DFT results

compound, symmetry, system, method, remark, result
"ZnS in the flat-layer P6_3/mmc-type hexagonal structure (planarity imposed), 25% of cation sites occupied by Ca", -, "stress-free, Zn₃₆Ca₁₂S₄₈ SQS supercell, one configuration", DFT-LDA, the same calculation in HSE06 missed its lab check, calculated band gap (counting any defect levels) 1.55 eV
ruthenium monosilicide, Pm3̄m, "added Re atom, Ru-site kick-out, with the displaced Ru kept in the cell", r2SCAN meta-GGA, -, "Re Bader charge -0.60 e; Re site moment, m(Re) 0 Bohr magnetons; relaxation volume ΔV_rel 28.2 Å^3; closest Re-Si contact 2.54 Å; closest Re-Ru contact 2.96 Å"
hexagonal lanthanum(III) oxide, -, "yttrium–hydrogen defect pair (Y_La–Hᵢ), charge +1, atom: Y with 6 O at 2.17 to 2.55 Å and 1 H at 2.42 Å, part of the defect", r2SCAN ΔSCF, "such values missed their lab check, which had only other elements", Y 3d core-level binding energy shift relative to substitutional Y on the La site in charge state 0 -0.08 eV; initial-state contribution to the Y 3d core-level shift relative to substitutional Y on the La site in charge state 0 -0.09 eV; final-state contribution to the Y 3d core-level shift relative to Y on the La site in charge state 0 0.01 eV
"MoCl₅ on unpassivated, bare Pd(111)", -, associative (non-dissociative) adsorption at 0.95 nm⁻², r2SCAN+rVV10, -, net atoms-in-molecules (Bader) charge on the adsorbate -0.66 e; adsorption-induced work function change 0.64 eV; absolute value of the Hirshfeld magnetic moment on the adsorbate 1.52 Bohr magnetons
OH-terminated α-cristobalite SiO₂(101) with 4.9 single Si-OH groups per nm², -, "band of the scissor of CH2 bonded to two C (one mode per cell) at the reacting site after the step O-H* + SiMe3(NC4H8) → O-SiMe2(NC4H8)* + CH4, lateral cell size 1.6 nm²", DFT (PBEsol), such values missed their lab check in r2SCAN+rVV10; the product may have lower forms, harmonic frequency ω 1412 cm⁻¹
am-Ga₂O₃, -, "Ga atom (bonded to 4 O; 2.39 Å from the defect) at interstitial H (charge +1; as a hydroxyl; nearest metals Ga at 2.4 Å, Ga at 2.5 Å, Ga at 2.5 Å, Ga at 2.6 Å and Ga at 3.0 Å)", r2SCAN meta-GGA, such values missed their lab check; a learned potential made the glass, nuclear quadrupole coupling constant C_Q of ⁷¹Ga 22.8 MHz; electric-field-gradient (EFG) asymmetry η 0.78
aluminium nitride, -, "boron–vacancy defect pair (B_Al–V_Al), charge -1, spin 1, about C1 symmetry, nucleus: Al with 4 N at 1.88 to 1.94 Å, 1.94 Å from the atom with the most spin", HSE06 hybrid DFT, the isotropic part lacks core polarization, smallest-magnitude principal value of the ²⁷Al hyperfine tensor -13.1 MHz; ²⁷Al principal hyperfine constant Aii (middle in magnitude) -14.1 MHz; ²⁷Al principal hyperfine constant Aii (largest in magnitude) -14.4 MHz
"monoclinic HfO₂(001) after amination, with 3.8 bridging NH₂ and 3.8 bridging OH per nm²", -, "etch step *Hf + *OH + HF(g) + H2O(g) → *Hf-F + H2O(g) + H2O(g) (HF turning OH into H2O, with H2O as the proton's relay), lateral cell area of 1.06 nm²", RPBE//r2SCAN+rVV10, "not checked against measurements; a barrierless path may exist; a higher saddle may lie on the way; other bonds change too; the path doesn't form the gaseous product; the surface is metastable, as it has a lower form", overall activation barrier including product desorption (maximum energy increase from any state to a subsequent one) 0.40 eV
splitting of the silicon–oxygen bond in SiF₃-OH by the joint action of H₃PO₄ and the H₃O⁺ cation in water, -, "microsolvated by 3 additional H2O, c(preassociated etchant) = 1 mol/L, associative path", LC-ωPBE-D3(BJ)/SMD//B3LYP-D4, this method missed its lab check, "largest free energy barrier at 25 °C measured from the reactants or any preceding minimum 59.4 kJ mol⁻¹; log₁₀(k_TST/s⁻¹) per bond (25 °C, [preassociated etchant] = 1 M) 2.4"
interstitial O at the coincidence interface of Pnma NiSi(010) with Ta-terminated WC-type TaN(0001), -, "interfacial solute density of one atom per 1.42 nm², 5:19 surface cells in coincidence at 7.4°, TaN side strained by 3.5% and -3%", RPBE, "not checked against measurements; an idealized interface, with no sites tried inside the TaN", "segregation energy from its most stable form, which pushes one Ni off its site into an interstice, in bulk NiSi (negative if bound) (most stable site) -2.90 eV"
the reaction [CH3][N]1[Si]2[N]([CH3])[C]12[CH3]* → cyclo[C(CH3)N(CH3)SiN(CH3)]* on Ni(111), -, -, harmonic transition-state theory on RPBE//rev-vdW-DF2, an earlier saddle may be higher; further bonds break past the saddle, log10 of the forward rate constant in s⁻¹ at 200 °C -9.7; log10 of the forward rate constant in s⁻¹ at 300 °C -6.4; log10 of the forward rate constant in s⁻¹ at 400 °C -4.0; log10 of the reverse rate coefficient in s⁻¹ at 300 °C 9.2
disilicon dinitride oxide, Cmc2₁, "carbon–carbon defect pair (C_N–C_N), most favourable atomic arrangement for each defect charge", HSE06 hybrid DFT, the supercell may bias an open shell's anisotropy; not checked against measurements, "algebraically smallest eigenvalue of Pij, the elastic dipole tensor, in the -1 charge state with EF at the valence-band edge (positive if the crystal expands) 7.5 eV; P2 (principal elastic dipole components ordered P1 ≤ P2 ≤ P3, positive = expansive), q = -1, EF = E_VBM 10.2 eV; P1 in the -1 charge state for EF = Ev (elastic dipole principal values ordered P1 ≥ P2 ≥ P3, positive for dilatation of the crystal) 14.8 eV"
F diffusion along the Σ19 (116)[1-10] symmetric tilt grain boundary in bcc W, -, -, DFT (PBEsol), the same calculation in r2SCAN missed its lab check, ΔE_sub of F relative to the most stable F state there 0.88 eV; substitutional fluorine–tungsten vacancy pair energy relative to the most stable fluorine state there 0.84 eV; energy of the F interstitial relative to the lowest-energy F configuration there 0.00 eV
reaction ZrBr₄* + AlCl₂* → AlBrCl₂* + ZrBr₃* on Al-terminated D023-ZrAl₃(110), -, -, harmonic transition-state theory on r2SCAN+rVV10//rev-vdW-DF2, the same calculation in rev-vdW-DF2 missed its lab check on barriers, "log10 k_fwd (s⁻¹ per site, unit coverages) at 200 °C 5.2; log10 k_fwd (s⁻¹ per site, unit coverages) at 300 °C 6.5; log10 k_fwd (s⁻¹ per site, unit coverages) at 400 °C 7.4; 300 °C reverse rate constant per site at unit coverages, log10(k/s⁻¹) 10.3"
MgO, Fm-3m, "Pb on Mg's site, charge +2, no free-carrier scattering, 1e20 defects/cm³", HSE06 (partly with r2SCAN force constants) + T-matrix and Boltzmann transport, the same calculation in r2SCAN missed its lab check on dopants that give free carriers; the defect's scattering is probably a little low, lattice thermal conductivity κL at 300 K including only the force-constant perturbation of the defect 46.6 W/m-K
reaction SiH₄* → SiH₃* + H* on Si-terminated TaSi₂(101̄2) precovered with 7.9 CH₃ per nm², -, simulation cell of 1.53 nm² in the surface plane, optB88-vdW//rev-vdW-DF2, "the same calculation in rev-vdW-DF2 missed its lab check on clean surfaces' barriers; the layer has a lower arrangement that the search missed; the surface itself rearranges; the layer rearranges into a higher form than its reference, and a lower one may exist", "ΔEa,app (covered − clean), with gas-phase reference states 0.12 eV"